Compound & System & Theory & Remark & Thermodynamically stable charge state over the entire 1L-WSe2 band gap [e] \\
\hline
O dangling bond (back-bonded to two Hf atoms) with added H near the amorphous HfO2/monolayer WSe2 interface & 1.5 Å into the amorphous HfO2 from interface 1 & r2SCAN+rVV10 & one site in one model; shallow levels aren't counted; a lower structure may be missing & 0.00 \\